Computed values

Au<sub>2</sub>CuSn<sub>4</sub> in C2/m, at 1 GPa / GAM / near-Fermi-level density of states (DOS, window half-width ≈ 0.2 eV) 0.336 states/eV per atom